Simulation summary

formula  case  functional  remark  result
bare amorphous InGaZnO4  C atom (in CH3; bonded to 3 H, and to Ga of the surface) of the adsorbed product of the step AlMe2* → AlMe* + Me* (earlier: AlMe3 monomer dissociates at its bond to Me), coverage 0.86 per nm²  PBEsol ΔSCF on r2SCAN+rVV10 geometries  its lab check passed, but had no case like this; one small patch, and a learned potential made the glass; the product may have lower forms  C 1s core-electron binding energy (CEBE) from the adsorbate-free substrate's vacuum level on a scale anchored to one measured line 289.69 eV
OH-terminated MgO(111) with a bridging OH density of 13.1 nm⁻²  C atom (in C2H5S, which has no bond to the surface; bonded to 3 H and C) of the adsorbed product of the step OH* + EtSH → SEt* + H2O, adsorbed at an areal density of 1.09/nm²  PBEsol ΔSCF on r2SCAN+rVV10 geometries  its lab check passed, but had no case like this; the product may have lower forms  C 1s core-electron binding energy (CEBE) from the adsorbate-free substrate's vacuum level on a scale anchored to one measured line 288.22 eV
amorphous Al2O3 bearing 7.2 OH groups per square nanometer  C atom (bonded to 3 H and N; one of 4 alike) of intact adsorbed SiMe2(NMe2)2, adsorbed at an areal density of 0.90/nm²  HSE06 ΔSCF on r2SCAN+rVV10 geometries  its lab check passed, but had no case like this; one small patch, and a learned potential made the glass; the surface is metastable, as it has a lower form  C 1s core-electron binding energy (CEBE) from the adsorbate-free substrate's vacuum level on a scale anchored to one measured line 291.29 eV
α-cristobalite SiO2(101) with OSiMe3 and OH coverages of 2.4 and 2.4 nm⁻²  C atom (in C4H8O; bonded to 3 H and C) of reacted butanal (turned into C5H11O (with CH3 from the slab, on Si)), adsorbed at an areal density of 0.61/nm²  PBEsol ΔSCF on r2SCAN+rVV10 geometries  its lab check passed, but had no case like this; one of several forms of this termination; other products may be lower  C 1s core-electron binding energy (CEBE) from the adsorbate-free substrate's vacuum level on a scale anchored to one measured line 289.84 eV
hydroxylated monoclinic ZrO2(-111), with 4.5 bridging OH per nm²  C atom (in C6H6N; bonded to N and 2 C) of the adsorbed product of the step OH* + aniline → NHPh* + H2O, coverage 0.75 per nm²  r2SCAN ΔSCF on r2SCAN+rVV10 geometries  its lab check passed, but had no case like this; the product may have lower forms  C 1s core-electron binding energy (CEBE) from the adsorbate-free substrate's vacuum level on a scale anchored to one measured line 289.99 eV
amorphous HfO2 bearing 6.7 OH groups per square nanometer  C atom (bonded to 3 H and Al; 0.3 Å below the adsorbate-free surface's top heavy atom) of intact adsorbed AlMe2(OiPr), adsorbed at an areal density of 0.84/nm²  r2SCAN ΔSCF on r2SCAN+rVV10 geometries  its lab check passed, but had no case like this; one small patch, and a learned potential made the glass  C 1s core-electron binding energy (CEBE) from the adsorbate-free substrate's vacuum level on a scale anchored to one measured line 287.27 eV
(111) face of TiN with a full O adlayer, one-third H-capped, occupying the positions of the missing next N layer  C atom (in C4H12N, which has no bond to the surface; bonded to 2 H and 2 C; one of 2 alike) of reacted BuNH2 (turned into C4H12N (with H from the slab, with no bond to the surface)), adsorbed at an areal density of 1.08/nm²  r2SCAN ΔSCF on r2SCAN+rVV10 geometries  its lab check passed, but had no case like this; an idealized termination; other products may be lower; the hole is probably overscreened in this small cell; a charge-transfer final state, so the main line may lie higher  C 1s core-level binding energy (CLBE, Fermi-level reference, aligned to one measured peak) 286.64 eV
β-Si3N4(0001) with 6.0 NH2 and 6.0 NH per nm²  C atom (in C13H17HfO; bonded to 3 H and C; one of 2 alike) of the adsorbed product of the step N-H* + Hf(MeCp)2Me(OMe) → N-Hf(MeCp)2(OMe)* + CH4, coverage 0.67 per nm²  PBEsol ΔSCF on r2SCAN+rVV10 geometries  its lab check passed, but had no case like this; the product may have lower forms  C 1s core-electron binding energy (CEBE) from the adsorbate-free substrate's vacuum level on a scale anchored to one measured line 289.70 eV
Ru(0001), with a quarter layer of O in hcp hollows (2×2)  C atom (bonded to H, 2 C and Ru, and to Ru of the surface) of intact adsorbed RuCp2, coverage 0.99 per nm²  r2SCAN ΔSCF on r2SCAN+rVV10 geometries  its lab check passed, but had no case like this  C 1s core-level binding energy (CLBE, Fermi-level reference, aligned to one measured peak) 284.50 eV
gaseous 2,4-dimethyl-1,3-pentadiene (Hdmpd)  C atom (bonded to H and 2 C), free molecule  RPBE ΔSCF on r2SCAN+rVV10 geometries  -  carbon 1s ionisation energy referred to the vacuum level and calibrated against one measured line 289.71 eV; shift in C 1s core ionisation energy relative to carbon attached to 4 H in CH4 gas -1.13 eV
bare, unpassivated (001) surface of the C54 polymorph of TiSi2  C atom (bonded to 3 H and C; 2.9 Å above the adsorbate-free surface's top heavy atom) of intact adsorbed acetone, adsorbed at an areal density of 0.64/nm²  RPBE ΔSCF on r2SCAN+rVV10 geometries  its lab check passed, but had no case like this; the thin slab distorts; the surface is metastable, as it has a lower form  C 1s core-level binding energy (CLBE, Fermi-level reference, aligned to one measured peak) 285.06 eV
clean Si(100)-p(2×2) surface with asymmetric dimers  C atom (in C3H9Si; bonded to 3 H and Si; one of 3 alike) of reacted SiMe3(NHSiMe3) (split into C3H9Si (on Si) and C3H10NSi (on Si)), adsorbed at an areal density of 0.85/nm²  r2SCAN ΔSCF on r2SCAN+rVV10 geometries  its lab check passed, but had no case like this; other products may be lower  C 1s core-electron binding energy (CEBE) from the adsorbate-free substrate's vacuum level on a scale anchored to one measured line 289.15 eV